r²SCAN run on LaScHfO5 in Fddd finished: mass per unit volume = 6.78 g/cc, energy relative to competing phases = 50 meV/atom, cohesive energy = 7.37 eV per atom
r²SCAN+rVV10 run on KGa2Te6Cl9 in P1 finished: bulk modulus = 9 GPa
r²SCAN run on PdHf2O5 in P1 finished: magnetization M = 0.00 Bohr magnetons per atom
r²SCAN run on Tc2ZnSi3 in C2 finished: average volume per atom = 12.9 Å3/atom
r²SCAN run on KSr5Ti4V2N12 in P4mm finished: maximum atomic magnetic moment μ_max = 0.42 μB, saturation magnetisation μ_0M_s = 0.00 T, abs(P(EF)) = 0.00 %, energy advantage of parallel spin alignment over the best alternative arrangement = -44 meV per magnetic atom
r²SCAN run on SrAlO2F in P2_1/m finished: formation enthalpy = -3.52 eV per atom
HSE06 run on Ag4CdFe2SnO8 in C2/m finished: mass per unit volume = 6.84 g/cc, energy relative to competing phases = 33 meV/atom
r²SCAN run on Mn3FeS4 in Pmn21 finished: computed bandgap = 0.68 eV
GGA-PBEsol run on Heusler Co2FeGa finished: modulus of rigidity = 97 GPa, Young's modulus = 254 GPa
r²SCAN run on Sc2GeSe5 in P-1 finished: computed bandgap = 1.35 eV
r²SCAN run on VGe in P2_13 finished: average volume per atom = 14.2 Å3/atom
r²SCAN run on Y2Cr2C3 in C2/m, (201) face finished: E_surf = 1.54 J m⁻²